DFT results

rev-vdW-DF2 on r2SCAN+rVV10 geometries run on one HF molecule on a free-standing h-BN monolayer with a pore of four hexagons fused like pyrene (16 atoms removed), each of the 10 pore-edge atoms saturated by one H, the two faces of the relaxed defect are inequivalent, one labelled upper (remark: r2SCAN+rVV10 missed its lab check on the few such cases measured; partly strain, at r2SCAN+rVV10's lattice constant) finished: barrier to pass through the sheet from its deepest physisorption well = 0.102 eV